crystal	symmetry	case	functional	distance from the Pd atom to its nearest neighbour, P (charge 0) [Å]	displacement of the Pd atom from the lattice site (charge 0) [Å]	distance from the Pd atom to its nearest neighbour, P (charge -2) [Å]	displacement of the Pd atom from the lattice site (charge -2) [Å]
zinc-blende InP	F-43m	Pd on In's site	r²SCAN+rVV10	2.36	0.07	2.35	0.01